Computed values

At the DFT-LDA level, a neutral vacancy on the Sn sublattice in trigonal SnSi3C4 [P3m1, no. 156] (32-atom simulation cell) (remark: doubtful: the moment doesn't fit the electron count, so bands are partly filled on this k-mesh) shows a net spin moment of the cell of 0.792 μB and a largest spin moment on one atom of 0.187 μB.